Computed values

| Compound | Symmetry | Theory | Shear modulus (Hill average) [GPa] | Young's modulus (Hill average) [GPa] | Elastic constant C11 [GPa] | Elastic constant C12 [GPa] | Elastic constant C13 [GPa] | Elastic constant C33 [GPa] |
|---|---|---|---|---|---|---|---|---|
| Pb2CdS2Se | P-3m1 | PET-OMat-S (machine-learned potential) | 18.80 | 50.56 | 74.30 | 44.48 | 42.07 | 82.56 |